Simulation summary

When a Si atom (in C3H9Si; bonded to 3 C, and to O of the surface) of reacted SiHMe3 (split into C3H9Si (on O) and OH (with O from the slab, with no bond to the surface)) on clean Cu2O(111) surface (adsorbed at a surface density of 0.81 × 10¹⁴ per cm²) is calculated with PBEsol ΔSCF on r2SCAN+rVV10 geometries (remark: not checked against measurements; another termination may be more stable; the surface is metastable, as it has a lower form; includes a rearrangement of the slab; other products may be lower), the core-level Si 2p3/2 binding-energy shift (relative to Si bonded to H and 3 C in gaseous SiHMe3) is 0.44 eV.
When a Si atom (bonded to 3 H, and to 3 Mo of the surface) of intact adsorbed SiH3 on bare Mo(110) (coverage 0.89 per nm²) is calculated with PBEsol ΔSCF on r2SCAN+rVV10 geometries (remark: not checked against measurements; at best metastable, as a reacted form is lower), the shift in Si 2p3/2 core ionisation energy (binding energy plus adsorbate-free surface work function) relative to silicon attached to 4 H in SiH4 gas is -2.58 eV.
We ran HSE06 ΔSCF on r2SCAN+rVV10 geometries on a Si atom (in C4H12NO3Si; bonded to O, N and C, and to O of the surface) of the adsorbed product of the step O-SiMe2(NMe2)* + O3 → O-SiMe(NMe2)(OOOMe)* (earlier: SiMe2(NMe2)2 binds at O-H and loses NMe2 as HNMe2) on α-cristobalite SiO2(101) with 4.9 single silanols per nm² (coverage 0.61 per nm²) (remark: not checked against measurements; the product may have lower forms) and found that its ΔBE(Si 2p3/2) relative to Si bound to 2 N and 2 C in BDMADMS vapor is 1.48 eV.
We ran RPBE ΔSCF on r2SCAN+rVV10 geometries on a Si atom (bonded to 2 N and 2 C) of intact adsorbed SiMe2(NMe2)2 on clean Pd(111) surface (adsorbed at a surface density of 0.95 × 10¹⁴ per cm²) (remark: not checked against measurements) and found that its core-level Si 2p3/2 binding-energy shift (relative to Si bonded to 2 N and 2 C in gaseous SiMe2(NMe2)2, after adding the adsorbate-free surface's work function) is 0.66 eV.
When a Si atom (bonded to 2 H and 2 N, and to O of the surface) of intact adsorbed SiH2(NMe2)2 on hydroxylated monoclinic HfO2(-111), with 2.3 terminal OH and 2.3 bridging OH per nm² (coverage 0.76 per nm²) is calculated with HSE06 ΔSCF on r2SCAN+rVV10 geometries (remark: not checked against measurements; a bond of the surface opens), the core-level Si 2p3/2 binding-energy shift (relative to Si bonded to 2 H and 2 N in gaseous SiH2(NMe2)2) is -0.10 eV.
When a Si atom (in C5H16NSi2; bonded to N and 3 C) of reacted SiMe3(NHSiMe3) (split into C5H16NSi2 (on Co) and CH3 (on Co)) on clean Co(0001) surface (adsorbed at a surface density of 0.68 × 10¹⁴ per cm²) is calculated with PBEsol ΔSCF on r2SCAN+rVV10 geometries (remark: not checked against measurements; other products may be lower), the core-level Si 2p3/2 binding-energy shift (relative to Si bonded to N and 3 C in gaseous SiMe3(NHSiMe3), after adding the adsorbate-free surface's work function) is -0.19 eV.
When a Si atom (bonded to 2 H and 2 N, and to 2 Ru of the surface) of intact adsorbed SiH2(NHtBu)2 on Ru(0001) slab with H adatoms in threefold fcc sites at full monolayer coverage (adsorbed at a surface density of 0.63 × 10¹⁴ per cm²) is calculated with r2SCAN ΔSCF on r2SCAN+rVV10 geometries (remark: not checked against measurements; at best metastable, as a reacted form is lower), the core-level Si 2p3/2 binding-energy shift (relative to Si bonded to 2 H and 2 N in gaseous SiH2(NHtBu)2, after adding the adsorbate-free surface's work function) is -0.57 eV, the initial-state part of the Si 2p3/2 shift (relative to Si bonded to 2 H and 2 N in gaseous SiH2(NHtBu)2, after adding the adsorbate-free surface's work function) is 2.10 eV and the final-state (screening) part of the Si 2p3/2 shift (relative to Si bonded to 2 H and 2 N in gaseous SiH2(NHtBu)2, after adding the adsorbate-free surface's work function) is -2.67 eV.
We ran r2SCAN ΔSCF on r2SCAN+rVV10 geometries on a Si atom (bonded to 2 Cl, and to 2 Si of the surface) of intact adsorbed SiCl2 on NiSi(010) (clean surface, Pnma indexing, b = shortest axis) (adsorbed at a surface density of 0.89 × 10¹⁴ per cm²) (remark: not checked against measurements; the thin slab distorts; the surface is metastable, as it has a lower form; at best metastable, as a reacted form is lower) and found that its shift in Si 2p3/2 core ionisation energy (binding energy plus adsorbate-free surface work function) relative to silicon attached to 2 Cl in SiCl2 gas is -3.78 eV, its initial-state Si 2p3/2 binding energy shift (vs. Si bound to 2 Cl in gaseous SiCl2, work function of the adsorbate-free surface added) is -0.24 eV and its final-state (FS) term of the Si 2p3/2 CLS (ref. Si bound to 2 Cl in SiCl2 gas, adsorbate-free surface WF added) is -3.54 eV.